| formula | case | functional | remark | minimum Cl-Mg distance between adsorbate Cl and surface Mg [Å] | minimum Mo-O distance between adsorbate Mo and surface O [Å] | largest Δd(Mo-Cl) on adsorption [Å] |
|---|---|---|---|---|---|---|
| MoCl$_{5}$ adsorbed on the clean MgO(100) surface | associative (non-dissociative) adsorption at 0.71 nm⁻² | r2SCAN+rVV10 | a bond of the surface opens | 2.56 | 1.86 | 0.165 |